crystal, symmetry, method, plasma frequency ω_p [eV], root-mean-square Fermi velocity [×10⁵ m/s], resistivity–mean free path product (ρλ) [×10⁻¹⁶ Ω m²], minimum plasma frequency [eV], ħω_p (max) [eV], product of bulk resistivity and mean free path (ρ_0λ) along the optimal axis [×10⁻¹⁶ Ω m²]
Np₃Si₂, No. 127, r2SCAN, 2.59, 2.79, 23.8, 2.21, 3.23, 18.8
Y₃Ag₂Zn₄, No. 12, r2SCAN, 4.45, 4.77, 13.0, 4.28, 4.55, 12.1
YMg₈Zn₄, No. 139, r2SCAN, 4.77, 7.55, 17.7, 4.14, 5.84, 12.9
MnFe₈, No. 139, r2SCAN, 4.11, 3.29, 12.4, 3.87, 4.57, 9.23
Y₄PdAg₂Ga, No. 166, r2SCAN, 4.16, 4.97, 14.7, 4.03, 4.22, 14.3
Ba₅Ag₂Ga, No. 140, r2SCAN, 1.60, 2.31, 48.1, 1.38, 1.70, 43.7
MnNi₄Pt, No. 65, r2SCAN, 5.38, 4.47, 10.1, 5.34, 5.41, 9.64
SrAuInGa2, Imm2, r2SCAN, 5.69, 9.31, 14.4, 5.48, 5.79, 13.5